Computed values

With r2SCAN, we obtain for the rubidium manganese hydride Rb3MnH8 (P6_3mc) a rubidium electric field gradient (Vzz) of 1.33 ×10²¹ V/m², a ηQ(Rb) of 0.69, a Rb quadrupolar coupling constant CQ (absolute value) of 4.28 MHz, a maximum rubidium nuclear quadrupole resonance (NQR) frequency of 2.31 MHz, a manganese electric field gradient (Vzz) of -2.87 ×10²¹ V/m² and a ηQ(Mn) of 0.00. With r2SCAN, we obtain for intermetallic BaRh2Zn (Pmmn) a barium electric field gradient (Vzz) of -15.1 ×10²¹ V/m², a ηQ(Ba) of 0.31, a Ba quadrupolar coupling constant CQ (absolute value) of 86.3 MHz, a maximum barium nuclear quadrupole resonance (NQR) frequency of 43.8 MHz, a rhodium electric field gradient (Vzz) of 1.69 ×10²¹ V/m² and a ηQ(Rh) of 0.35. With r2SCAN, we obtain for intermetallic Mg4PtAg (C2/m) a silver electric field gradient (Vzz) of -1.30 ×10²¹ V/m² and a ηQ(Ag) of 0.48. With r²SCAN+U, we obtain for the calcium tantalum vanadium oxide Ca2TaVO6 (P2_1/c) a calcium electric field gradient (Vzz) of -2.07 ×10²¹ V/m², a ηQ(Ca) of 0.28, a Ca quadrupolar coupling constant CQ (absolute value) of 2.05 MHz, a maximum calcium nuclear quadrupole resonance (NQR) frequency of 0.435 MHz, a tantalum electric field gradient (Vzz) of -10.6 ×10²¹ V/m² and a ηQ(Ta) of 0.68. Calculations on C2H7B7ClIP2 (P2_1/c) with r²SCAN+rVV10 yield an iodine electric field gradient (Vzz) of 73.1 ×10²¹ V/m², a ηQ(I) of 0.04, an I quadrupolar coupling constant CQ (absolute value) of 1216 MHz, a maximum iodine nuclear quadrupole resonance (NQR) frequency of 365 MHz, a chlorine electric field gradient (Vzz) of 24.3 ×10²¹ V/m² and a ηQ(Cl) of 0.06. Calculations on the neodymium magnesium tin oxide Nd2MgSnO6 (P2_1/c) with r2SCAN yield a magnesium electric field gradient (Vzz) of 0.181 ×10²¹ V/m², a ηQ(Mg) of 0.73, a Mg quadrupolar coupling constant CQ (absolute value) of 0.873 MHz, a maximum magnesium nuclear quadrupole resonance (NQR) frequency of 0.241 MHz, a tin electric field gradient (Vzz) of -2.04 ×10²¹ V/m² and a ηQ(Sn) of 0.69. With r2SCAN, we obtain for NbP2S8 (P-4n2) a niobium electric field gradient (Vzz) of 4.26 ×10²¹ V/m², a ηQ(Nb) of 0.54, a Nb quadrupolar coupling constant CQ (absolute value) of 33.0 MHz, a maximum niobium nuclear quadrupole resonance (NQR) frequency of 5.37 MHz, a phosphorus electric field gradient (Vzz) of -4.00 ×10²¹ V/m² and a ηQ(P) of 0.63. Calculations on the lanthanum magnesium nitride La8MgN5 (C2/m) with r2SCAN yield a magnesium electric field gradient (Vzz) of 0.80 ×10²¹ V/m², a ηQ(Mg) of 0.83, a Mg quadrupolar coupling constant CQ (absolute value) of 3.86 MHz and a maximum magnesium nuclear quadrupole resonance (NQR) frequency of 1.05 MHz. With r2SCAN, we obtain for the potassium cerium nickel sulfide KCeNiS3 (Cmcm) a potassium electric field gradient (Vzz) of -0.44 ×10²¹ V/m², a ηQ(K) of 0.12, a K quadrupolar coupling constant CQ (absolute value) of 0.635 MHz, a maximum potassium nuclear quadrupole resonance (NQR) frequency of 0.318 MHz, a nickel electric field gradient (Vzz) of -14.4 ×10²¹ V/m² and a ηQ(Ni) of 0.39. Calculations on Mo3SeCl7 (Cm) with r²SCAN+U+rVV10 yield a selenium electric field gradient (Vzz) of 8.19 ×10²¹ V/m² and a ηQ(Se) of 0.83. With r²SCAN+U, we obtain for CoSbF5 (C2/c) a cobalt electric field gradient (Vzz) of 8.13 ×10²¹ V/m², a ηQ(Co) of 0.79, a Co quadrupolar coupling constant CQ (absolute value) of 82.5 MHz, a maximum cobalt nuclear quadrupole resonance (NQR) frequency of 16.5 MHz, an antimony electric field gradient (Vzz) of -31.4 ×10²¹ V/m² and a ηQ(Sb) of 0.38. With r²SCAN+U, we obtain for Ra2NiTe3O12 (R-3m) a radium electric field gradient (Vzz) of 3.37 ×10²¹ V/m², a ηQ(Ra) of 0.00, a nickel electric field gradient (Vzz) of 1.06 ×10²¹ V/m², a ηQ(Ni) of 0.01, a Ni quadrupolar coupling constant CQ (absolute value) of 4.16 MHz and a maximum nickel nuclear quadrupole resonance (NQR) frequency of 2.08 MHz. Calculations on intermetallic Ca2Ag3Ga (Cm) with r2SCAN yield a gallium electric field gradient (Vzz) of 4.88 ×10²¹ V/m², a ηQ(Ga) of 0.50, a Ga quadrupolar coupling constant CQ (absolute value) of 20.2 MHz and a maximum gallium nuclear quadrupole resonance (NQR) frequency of 10.5 MHz. Calculations on SrCdPF (P4/nmm) with r2SCAN yield a strontium electric field gradient (Vzz) of 3.48 ×10²¹ V/m², a ηQ(Sr) of 0.00, a Sr quadrupolar coupling constant CQ (absolute value) of 25.6 MHz, a maximum strontium nuclear quadrupole resonance (NQR) frequency of 4.27 MHz, a cadmium electric field gradient (Vzz) of -2.00 ×10²¹ V/m² and a ηQ(Cd) of 0.00. With r2SCAN, we obtain for Fe3Pd12Ga (P4/mmm) a gallium electric field gradient (Vzz) of -0.13 ×10²¹ V/m², a ηQ(Ga) of 0.00, a Ga quadrupolar coupling constant CQ (absolute value) of 0.552 MHz and a maximum gallium nuclear quadrupole resonance (NQR) frequency of 0.276 MHz. With r²SCAN+rVV10, we obtain for TaC2H6TeCl5 (Cmc2_1) a tantalum electric field gradient (Vzz) of 14.5 ×10²¹ V/m², a ηQ(Ta) of 0.02, a Ta quadrupolar coupling constant CQ (absolute value) of 1112 MHz, a maximum tantalum nuclear quadrupole resonance (NQR) frequency of 238 MHz, a carbon electric field gradient (Vzz) of 2.71 ×10²¹ V/m² and a ηQ(C) of 0.04. Calculations on Ag5Zn2Ga4 (C2/m) with r2SCAN yield a zinc electric field gradient (Vzz) of -2.98 ×10²¹ V/m², a ηQ(Zn) of 0.87, a Zn quadrupolar coupling constant CQ (absolute value) of 8.80 MHz and a maximum zinc nuclear quadrupole resonance (NQR) frequency of 2.38 MHz. With r²SCAN+U, we obtain for KNiAsO4·H2O (Pmn2_1) an arsenic electric field gradient (Vzz) of -5.69 ×10²¹ V/m², a ηQ(As) of 0.86, an As quadrupolar coupling constant CQ (absolute value) of 42.8 MHz and a maximum arsenic nuclear quadrupole resonance (NQR) frequency of 23.9 MHz. Calculations on the lithium actinium vanadium oxide LiAc3V2O9 (C2) with r²SCAN+U yield a lithium electric field gradient (Vzz) of -0.042 ×10²¹ V/m², a ηQ(Li) of 0.83, a Li quadrupolar coupling constant CQ (absolute value) of 0.041 MHz, a maximum lithium nuclear quadrupole resonance (NQR) frequency of 0.023 MHz, a vanadium electric field gradient (Vzz) of 4.90 ×10²¹ V/m² and a ηQ(V) of 0.32. With r2SCAN, we obtain for Sr2PbSi3O9 (P-1) a lead electric field gradient (Vzz) of 17.1 ×10²¹ V/m² and a ηQ(Pb) of 0.85. With r2SCAN, we obtain for intermetallic CaMg9Pt2 (I4_1/amd) a calcium electric field gradient (Vzz) of -0.49 ×10²¹ V/m², a ηQ(Ca) of 0.00, a Ca quadrupolar coupling constant CQ (absolute value) of 0.483 MHz and a maximum calcium nuclear quadrupole resonance (NQR) frequency of 0.103 MHz. Calculations on RbAg2HfF8 (C2/m) with r2SCAN yield a rubidium electric field gradient (Vzz) of -7.71 ×10²¹ V/m², a ηQ(Rb) of 0.57, a Rb quadrupolar coupling constant CQ (absolute value) of 24.9 MHz, a maximum rubidium nuclear quadrupole resonance (NQR) frequency of 13.1 MHz, a silver electric field gradient (Vzz) of 9.47 ×10²¹ V/m² and a ηQ(Ag) of 0.60. With r2SCAN, we obtain for NiCrN2 (I-42d) a nickel electric field gradient (Vzz) of 0.77 ×10²¹ V/m², a ηQ(Ni) of 0.00, a Ni quadrupolar coupling constant CQ (absolute value) of 3.02 MHz, a maximum nickel nuclear quadrupole resonance (NQR) frequency of 1.51 MHz, a chromium electric field gradient (Vzz) of -1.00 ×10²¹ V/m² and a ηQ(Cr) of 0.00. With r2SCAN, we obtain for ordered Sr0.2Ca0.8Mg (P4/mmm) a strontium electric field gradient (Vzz) of -1.87 ×10²¹ V/m², a ηQ(Sr) of 0.00, a Sr quadrupolar coupling constant CQ (absolute value) of 13.8 MHz and a maximum strontium nuclear quadrupole resonance (NQR) frequency of 2.30 MHz.